## tetragonal PaBiSrO2 (No. 107)
r2SCAN meta-GGA results
mean Bader basin volume (Sr): 17.9 Å³
mean Bader basin volume (Bi): 41.9 Å³
mean Bader basin volume (Pa): 19.3 Å³
mean Bader basin volume (O): 13.1 Å³

## orthorhombic HfY2Se5 (No. 62)
r2SCAN meta-GGA results
mean Bader basin volume (Y): 15.2 Å³
mean Bader basin volume (Hf): 13.2 Å³
mean Bader basin volume (Se): 28.5 Å³

## monoclinic Sn2Ag5Se7 (No. 5)
r2SCAN+rVV10 results
mean Bader basin volume (Ag): 23.3 Å³
mean Bader basin volume (Sn): 21.9 Å³
mean Bader basin volume (Se): 30.9 Å³

## monoclinic EuLiSiO4 (No. 14)
r2SCAN meta-GGA results
mean Bader basin volume (Li): 3.2 Å³
mean Bader basin volume (Eu): 15.2 Å³
mean Bader basin volume (Si): 2.8 Å³
mean Bader basin volume (O): 16.3 Å³

## monoclinic Ti3AtCl7 (No. 8)
r2SCAN+U+rVV10 results
mean Bader basin volume (Ti): 10.5 Å³
mean Bader basin volume (At): 42.7 Å³
mean Bader basin volume (Cl): 30.3 Å³

## wurtzite GaSb (P63mc)
r2SCAN+rVV10 results
mean Bader basin volume (Ga): 20.5 Å³
mean Bader basin volume (Sb): 36.3 Å³

## tetragonal ScAgTe2 (No. 113)
r2SCAN+rVV10 results
mean Bader basin volume (Ag): 21.6 Å³
mean Bader basin volume (Sc): 12.0 Å³
mean Bader basin volume (Te): 36.0 Å³

## rhombohedral AuKF6 (No. 166)
r2SCAN meta-GGA results
mean Bader basin volume (K): 19.0 Å³
mean Bader basin volume (Au): 11.4 Å³
mean Bader basin volume (F): 15.1 Å³

## rhombohedral HfS2 (No. 166)
r2SCAN+rVV10 results
mean Bader basin volume (Hf): 12.0 Å³
mean Bader basin volume (S): 28.3 Å³

## CeNiGa6 (P4/mmm)
r2SCAN meta-GGA results
mean Bader basin volume (Ce): 21.8 Å³
mean Bader basin volume (Ni): 14.6 Å³
mean Bader basin volume (Ga): 17.5 Å³

## rhombohedral Mg17YBa (No. 160)
r2SCAN meta-GGA results
mean Bader basin volume (Ba): 31.3 Å³
mean Bader basin volume (Y): 25.1 Å³
mean Bader basin volume (Mg): 20.2 Å³

## SbTe (P-3m1)
r2SCAN+rVV10 results
mean Bader basin volume (Sb): 28.2 Å³
mean Bader basin volume (Te): 36.6 Å³

## hexagonal CaLiOCl (No. 186)
r2SCAN meta-GGA results
mean Bader basin volume (Li): 3.4 Å³
mean Bader basin volume (Ca): 13.1 Å³
mean Bader basin volume (O): 20.7 Å³
mean Bader basin volume (Cl): 31.4 Å³

## orthorhombic Ag3PdSr2 (No. 25)
r2SCAN meta-GGA results
mean Bader basin volume (Sr): 20.1 Å³
mean Bader basin volume (Pd): 28.7 Å³
mean Bader basin volume (Ag): 28.6 Å³

## tetragonal Ni2ZrLa (No. 123)
r2SCAN meta-GGA results
mean Bader basin volume (La): 22.7 Å³
mean Bader basin volume (Zr): 14.2 Å³
mean Bader basin volume (Ni): 19.5 Å³

## YSc2Ag (Pnma)
r2SCAN meta-GGA results
mean Bader basin volume (Y): 20.7 Å³
mean Bader basin volume (Sc): 20.8 Å³
mean Bader basin volume (Ag): 36.2 Å³

## SrNH (Pnma)
r2SCAN meta-GGA results
mean Bader basin volume (Sr): 18.0 Å³
mean Bader basin volume (N): 19.6 Å³
mean Bader basin volume (H): 4.0 Å³

## monoclinic RuSnSe (No. 14)
r2SCAN meta-GGA results
mean Bader basin volume (Sn): 21.5 Å³
mean Bader basin volume (Ru): 17.8 Å³
mean Bader basin volume (Se): 21.6 Å³

## monoclinic Ni2TaSe3 (No. 11)
r2SCAN+rVV10 results
mean Bader basin volume (Ni): 11.9 Å³
mean Bader basin volume (Ta): 13.1 Å³
mean Bader basin volume (Se): 26.1 Å³

## tetragonal PtNi3Sc2Si4 (No. 115)
r2SCAN meta-GGA results
mean Bader basin volume (Sc): 10.9 Å³
mean Bader basin volume (Ni): 14.7 Å³
mean Bader basin volume (Pt): 22.5 Å³
mean Bader basin volume (Si): 13.4 Å³

## monoclinic Rh3CuSr2O8 (No. 8)
r2SCAN+U results
mean Bader basin volume (Sr): 18.1 Å³
mean Bader basin volume (Cu): 13.2 Å³
mean Bader basin volume (Rh): 12.1 Å³
mean Bader basin volume (O): 13.1 Å³

## Cs2LiCaI5 (Cmc21)
r2SCAN+rVV10 results
mean Bader basin volume (Cs): 39.8 Å³
mean Bader basin volume (Li): 4.3 Å³
mean Bader basin volume (Ca): 14.9 Å³
mean Bader basin volume (I): 57.5 Å³

## rhombohedral Li3AgN4O12 (No. 155)
r2SCAN meta-GGA results
mean Bader basin volume (Li): 3.2 Å³
mean Bader basin volume (Ag): 17.7 Å³
mean Bader basin volume (N): 5.4 Å³
mean Bader basin volume (O): 13.4 Å³

## tetragonal BiPd9Sc2 (No. 123)
r2SCAN meta-GGA results
mean Bader basin volume (Sc): 9.9 Å³
mean Bader basin volume (Pd): 17.3 Å³
mean Bader basin volume (Bi): 18.3 Å³